Simulation summary

When MgZnPt₃Si (R3m, No. 160) is calculated with LDA (remark: doubtful: it includes the strain energy of another functional's geometry), the mixing enthalpy with respect to R3̄m Mg₂Pt₃Si and R3̄m Zn₂Pt₃Si is -15.63 meV per atom.